Simulation summary

tetragonal FePt2Hg [P4/mmm], constrained to the FePt2Zn lattice by SOGGA => DOS near EF (about ±0.2 eV) 0.533 states/eV per atom, ⟨vF⟩ 5.344 10⁵ m/s, spin polarisation near the Fermi level -41.87 %, maximum spin magnetic moment on a single atom 2.777 Bohr magnetons
trigonal LiMn3S4F2 [P-3m1], ε_[11-20] = -1%, uniaxial by DFT-r2SCAN => DOS near EF (about ±0.2 eV) 0.255 states/eV per atom, spin polarisation near the Fermi level 93.41 %, maximum spin magnetic moment on a single atom 4.157 Bohr magnetons
orthorhombic MoSi2C3 [Imm2] by DFT-HSE06 => DOS near EF (about ±0.2 eV) 0.239 states/eV per atom
orthorhombic Mo7Al [Cmmm] by BLYP => DOS near EF (about ±0.2 eV) 0.756 states/eV per atom
tetragonal Au2AgCoIn2 [P-4m2] by DFT-PBEsol (remark: not the ground state) => DOS near EF (about ±0.2 eV) 0.687 states/eV per atom, spin polarisation near the Fermi level -45.64 %, c11 84.08 GPa, c12 103.3 GPa, c13 96.57 GPa, c33 124.9 GPa
orthorhombic La2NiGa [Amm2] by DFT-HSE06 => DOS near EF (about ±0.2 eV) 0.739 states/eV per atom, ⟨vF⟩ 3.824 10⁵ m/s
tetragonal WPd2Ag [P4/mmm], (001) biaxial strain, ε = +0.75% by LDA+SOC => DOS near EF (about ±0.2 eV) 0.479 states/eV per atom, ⟨vF⟩ 5.281 10⁵ m/s
MoIr3 [P63/mmc], -0.75% biaxial strain in the (0001) plane by DFT (LDA) => DOS near EF (about ±0.2 eV) 0.544 states/eV per atom